Computed values

formula; space group; functional; calculated band gap [eV]
Mo₃IrO₈; R3̄, #148; HSE06 hybrid DFT; 0.00
CSi₃O₈; P3m1, #156; SCAN; 5.82